formula; space group; theory; V_zz at the Mn nucleus [×10²¹ V/m²]; manganese electric field gradient (EFG) asymmetry parameter; size of the Mn NMR quadrupolar coupling C_Q [MHz]; highest nuclear quadrupole resonance frequency of manganese [MHz]
MnV3Sb2(PO4)6; P1; r2SCAN+U; 4.69; 0.07; 37.4; 11.2